DFT results

rhombohedral ZnMg₂Cd₂Se₅ (space group R3m)
functional: Hartree-Fock
volume: 29 Å³/atom